Calculated properties

CH3CH2CH2 adsorbed on Si-terminated C54-TiSi2(111)
functional: rev-vdW-DF2
net Bader charge of the adsorbate: -0.65 e
adsorption-induced work function change at a coverage of one adsorbate per 1.36 nm²: -0.32 eV
ω_max of the adsorbate (harmonic): 3008 cm-1